Simulation summary

Calculations on a neutral Mg monovacancy (site 1 of 3) in Mg₆VFeO₈ in P4/mmm (32-atom host supercell) with r2SCAN yield a mean radial displacement of the defect's first coordination shell (positive outward) of 0.121 angstrom and a maximum displacement of a host atom from its unrelaxed position of 0.170 angstrom.